{"compound": "monoclinic AuBaTe3Y", "space_group": "P21/m, #11", "system": "on the lattice of BaScAuTe3", "method": "TASK", "calculated smallest direct gap [eV]": 1.031}
{"compound": "rhombohedral AgNiSrZn", "space_group": "R3m, #160", "method": "r2SCAN meta-GGA", "remark": "doubtful", "resistivity ρ at 300 K [μΩ·cm]": 21.9}
{"compound": "monoclinic Hf2PtS4Te2", "space_group": "Cm, #8", "method": "rVV10", "DOS near EF (about ±0.4 eV) [states/eV per atom]": 0.341}
{"compound": "monoclinic In3Na3S4Se2", "space_group": "C2/m, #12", "method": "DFT (PBEsol)", "me* [m₀]": 0.16}
{"compound": "rhombohedral ordered SnSe0.75Te0.25", "space_group": "R-3m, #166", "system": "+0.75% biaxial strain in the (0001) plane", "method": "r2SCAN meta-GGA", "calculated energy gap [eV]": 0.00}
{"compound": "TbRu2B2", "space_group": "I4/mmm", "system": "-1.5% uniaxial strain along [110]", "method": "DFT (PBEsol)", "DOS near EF (about ±0.2 eV) [states/eV per atom]": 1.675, "spin polarization near EF [%]": -63.15, "largest on-site spin moment [Bohr magnetons]": 5.963, "E_strained − E_unstrained [meV atom⁻¹]": 2.187, "uniaxial stress (+ tensile, − compressive) [GPa]": -3.266}
{"compound": "monoclinic ordered La2GaSn1.5Ge1.5", "space_group": "C2, #5", "method": "HISS", "calculated energy gap [eV]": 0.00}
{"compound": "rhombohedral C3Sn5", "space_group": "R3m, #160", "method": "r2SCAN meta-GGA", "lowest zone-centre optic mode frequency (negative when imaginary) [1/cm]": 25.69}
{"compound": "monoclinic AsCa3I2MgP", "space_group": "Pm, #6", "method": "DFT (PBEsol)", "E_f [eV/atom]": -1.35}
{"compound": "tetragonal Bi2LaPd", "space_group": "P4/nmm, #129", "method": "r2SCAN meta-GGA", "unit-cell parameter a [Å]": 4.698, "unit-cell edge length c [Å]": 10.01, "density ρ [g/cm^3]": 9.968, "nearest-neighbor distance averaged over all atoms [Å]": 3.061}
{"compound": "monoclinic AuCu5", "space_group": "C2/m, #12", "method": "r2SCAN meta-GGA", "V/N [Å³/atom]": 12.6}
{"compound": "tetragonal GeK2MgSe4", "space_group": "I-42m, #121", "method": "r2SCAN meta-GGA", "static εr": 7.9}
{"compound": "rhombohedral InO2Rb", "space_group": "R-3m, #166", "system": "+1.5% uniaxial strain along [0001]", "method": "r²SCAN+rVV10", "E_strained − E_unstrained [meV atom⁻¹]": 1.603, "uniaxial stress (+ tensile, − compressive) [GPa]": 2.429}
{"compound": "tetragonal Ag2PbSe4Zn", "space_group": "I-4, #82", "method": "DFT (PBEsol)", "E_f [eV/atom]": -0.23}
{"compound": "rhombohedral F6GaV", "space_group": "R-3, #148", "system": "+1.5% biaxial strain in the (0001) plane", "method": "DFT-LDA", "remark": "doubtful: it relaxed to a cell whose proportions differ from the given one's by over 8%; without LO-TO splitting", "highest Γ-point phonon frequency [1/cm]": 618}
{"compound": "Zr2VC2N", "space_group": "I4/mmm", "system": "on the lattice of Zr2TaC2N", "method": "BEEF-vdW", "DOS near EF (about ±0.2 eV) [states/eV per atom]": 0.541, "spin polarization near EF [%]": 51.51, "largest on-site spin moment [Bohr magnetons]": 1.200}